Computed values

According to PBE, the rutile-type tungsten dioxide(0 0 1) surface (6.8 Å film) has a work function of 4.02 eV. Experimentally, WO2 (P21/c) has a work function of 4.95 eV. According to LDA, the (11-20) surface of HfZrN2 (P-6m2) (9.4 Å film) has a work function of 3.44 eV. At the r²SCAN level, a (010) surface slab of MgZn$_{2}$S$_{3}$ (magnesium zinc sulfide) (about 12 Å thick ({110} on the underlying cubic axes)) shows an electron affinity of 2.94 eV. At the r2SCAN+D3(BJ) level, a free-standing 2D crystal of BiSbSeTe$_{2}$ (P2/m) (1 layer) shows an ionization energy of 5.29 eV. According to PBE, the cristobalite-like germanium diselenide(1 1 0) surface (I$\bar{4}$2d) (8.1 Å film) has a calculated band gap of 1.44 eV. As measured, bulk GeSe2 (amorphous) has an optical gap of 2.2 eV (optical absorption). According to vdW-DF-cx, Pt$_{2}$GeSi (Pm) has a density of states within about 0.4 eV of the Fermi level of 0.258 states/eV per atom. According to rev-vdW-DF2, Nb substituting for Mo (site 1 of 4) in Mo4S3Se5 (P3m1) (1 in 12) has a calculated gap between filled and empty levels of 0.000 eV. At the mBJ level, Si2GeO6 (C2) (remark: doubtful) shows a hole mass (harmonic mean over directions) of 4.149 m_e. At the PBEsol level, a neutral Ta vacancy in TaRuN (P4/nmm) (24-atom cell, from the pure elements) (remark: doubtful: it includes the strain energy of another functional's geometry) shows a defect formation energy of 1.89 eV. According to HSE06, a (1 1 0)-oriented surface of galena (lead(II) sulfide) (Fm$\bar{3}$m) (8.5 Å film) has a calculated band gap of 2.09 eV. Measurements on bulk PbS (cubic, Fm-3m) find a band gap of 0.41 eV (298 K). According to PBEsol, a neutral vacancy on the Ta sublattice (site 1 of 2) in LaYTa$_{2}$O$_{8}$ (lanthanum yttrium tantalum oxide) (C2) (24-atom cell, from the pure elements) has a defect formation energy of 17.14 eV. At the WC level, a neutral interstitial H atom in TaWMoP$_{3}$ (tantalum tungsten molybdenum phosphide) (P3m1) (24-atom cell) shows a density of states within about 0.4 eV of the Fermi level of 0.399 states/eV per atom. At the PBE level, the (11-20) surface of GaAlNAs (P3m1) (5.4 Å film) shows a mean distance to the nearest neighbour of 2.015 Å, a distance between the film's outermost nuclei of 4.573 Å and a shortest distance between two atoms of 1.815 Å. According to HSE03, the cubic aluminum nitride(1 1 0) surface (F$\bar{4}$3m) (4.7 Å film) has a calculated band gap of 2.51 eV. In the lab, bulk AlN (zincblende, F-43m) shows a band gap of 5.34 eV. At the LDA level, the In$_{5}$As$_{2}$Sb$_{3}$(1 0 0) surface (I$\bar{4}$m2) (4.6 Å film) (remark: doubtful: it includes the strain energy of another functional's geometry) shows a surface energy of 0.46 J/m2. At the PBE level, α-PbO2-type germania shows an energy of formation of -1.55 eV/atom. Measurements on GeO2 (phase not stated) find a formation enthalpy of -580 kJ/mol (298 K). At the HSE06@PBE level, substitutional Sb in sulfur (P3$_{2}$21) (1 in 27) shows a calculated gap between filled and empty levels of 1.488 eV, a net spin moment of the cell of 1 μB and a largest spin moment on one atom of 0.278 μB. At the PBE level, YSc$_{2}$Al$_{3}$N$_{6}$ (yttrium scandium aluminum nitride) (Cm) shows a mean distance from Sc to its 6 nearest neighbours of 2.243 Å and a mean distance from Al to its 6 nearest neighbours of 2.205 Å. According to WC, neutral antisite As on the In sublattice in a sheet of LuInAsCl (36-atom cell) has a calculated widest gap near the Fermi level of 0.495 eV and a calculated gap between filled and empty levels of 0.495 eV. At the PET-OMat-S (machine-learned potential) level, Ni$_{2}$PAs (P$\bar{6}$m2) shows an elastic constant C44 of 54.93 GPa. At the LDA level, Cs$_{2}$CdHgCl$_{6}$ (cesium cadmium mercury chloride) (Fm$\bar{3}$m) (remark: doubtful: the cell and its end members may not have kept one structure) shows an energy of mixing from CsCdCl3 and CsHgCl3 in the Pm-3m structure of 2.017 meV/atom. According to PBEsol, KNa$_{2}$CoF$_{6}$ (potassium sodium cobalt fluoride) (Fm$\bar{3}$m) has a largest spin moment on one atom of 3.105 μB. At the LDA level, YSc$_{2}$In$_{2}$N$_{5}$ (yttrium scandium indium nitride) (Imm2) (remark: doubtful: it includes the strain energy of another functional's geometry) shows an energy of formation of -1.30 eV/atom. At the PBE+D3(BJ) level, CdZnAsPS$_{6}$ (P1) shows an energy of formation of -0.41 eV/atom. At the rev-vdW-DF2 level, a free-standing 2D crystal of CrPSe$_{4}$ (C2/m) (2 layers) shows a mean distance to the nearest neighbour of 2.290 Å, a height between the outermost atoms of 10.18 Å and a mean spacing of the layers of 6.338 Å. According to PBE+D3(BJ), the GaAlAsBi(11$\bar{2}$0) surface (R3m) (10.8 Å film) has a calculated band gap of 0.23 eV. According to PBE, the (0001) surface of Ag3As (P63/mmc) (7.2 Å film) has a mean distance to the nearest neighbour of 2.923 Å, a distance between the film's outermost nuclei of 4.912 Å and a shortest distance between two atoms of 2.887 Å. At the r2SCAN+D3(BJ) level, HfZrSe$_{2}$Te$_{2}$ (P2/m) shows a lattice constant a of 6.581 Å, a lattice constant b of 3.874 Å, a lattice constant c of 6.690 Å, a density of 6.658 g/cm³, a mean distance to the nearest neighbour of 2.743 Å and a β of the conventional cell of 93.04 °. At the vdW-DF-cx level, a free-standing 2D crystal of H$_{2}$CrO$_{2}$ (Cmc2$_{1}$) (2 layers) (remark: not the ground state) shows an ionization energy of 2.56 eV. At the HSE06 level, YScAl$_{4}$N$_{6}$ (yttrium scandium aluminum nitride) (Pm) (remark: doubtful: it includes the strain energy of another functional's geometry) shows an energy of mixing from YSc5N6 and YAl5N6 in the P2/m structure of 93.61 meV/atom. According to PET-OMAD-S+D3(BJ) (machine-learned potential), Cd$_{3}$Se$_{2}$S (Cc) has a volume of 26.1 Å³/atom. According to PET-OMat-S (machine-learned potential), the intermetallic InAlBi$_{2}$(11$\bar{2}$0) surface (R$\bar{3}$m) (6.4 Å film) has a surface energy of 0.37 J/m2.